Zn<sub>2</sub>Si<sub>2</sub>AsP<sub>3</sub> [C2]
functional: r²SCAN
volume: 19.5 Å³/atom

Ta<sub>2</sub>SnVS<sub>8</sub> [Pmm2]
functional: HSE06+D3(BJ)
volume: 19.0 Å³/atom

La<sub>6</sub>CuAuGa<sub>4</sub> [I4/mmm]
functional: r2SCAN+SOC
volume: 26.5 Å³/atom

Ca<sub>2</sub>BiNbO<sub>6</sub> [C2/m]
functional: r²SCAN
volume: 14.0 Å³/atom